DFT results

formula & symmetry & theory & result \\
\hline
Tl$_{2}$TeI$_{4}$Cl$_{2}$ & C2/m, no. 12 & r2SCAN+rVV10 shifted to the HSE06 gap & refractive index at 589 nm (nearly perpendicular to the bc plane) 2.57; refractive index at 589 nm (at 6° from c) 3.37; refractive index at 589 nm (along b) 3.44 \\
thallium nickel indium fluoride (TlNiInF$_{6}$) & P312, no. 149 & r2SCAN+U shifted to the HSE06 gap & refractive index at 589 nm (across c) 1.59; refractive index at 589 nm (along c) 1.58 \\
C$_{19}$H$_{15}$N$_{3}$O & P$\bar{1}$, no. 2 & r2SCAN+rVV10 shifted to the HSE06 gap & refractive index at 589 nm (at 6° from a) 1.65; refractive index at 589 nm (at 48° from c) 1.90; refractive index at 589 nm (at 42° from b) 1.93 \\
Sr2LaRuO6 & C2/m & r2SCAN shifted to the HSE06 gap & refractive index at 589 nm (at 37° from c) 2.29; refractive index at 589 nm (at 37° from b) 2.32; refractive index at 589 nm (at 60° from c) 2.33 \\
barium scandium selenide (BaSc$_{2}$Se$_{4}$) & Pnma, no. 62 & r2SCAN+rVV10 shifted to the HSE06 gap & refractive index at 589 nm (along a) 2.93; refractive index at 589 nm (along b) 3.05; refractive index at 589 nm (along c) 3.01 \\
Tl2CeAs2O6 & C2/m & r2SCAN+rVV10 shifted to the HSE06 gap & refractive index at 589 nm (at 5° from c) 2.40; refractive index at 589 nm (nearly perpendicular to the bc plane) 2.48; refractive index at 589 nm (along b) 2.56 \\
BaCu3GaS4 & P3221 & r2SCAN shifted to the HSE06 gap & refractive index at 589 nm (across c) 2.79; refractive index at 589 nm (along c) 2.73 \\
CoFe2F8 & I-42m & r2SCAN+U shifted to the HSE06 gap & refractive index at 589 nm (across c) 1.71; refractive index at 589 nm (along c) 1.68 \\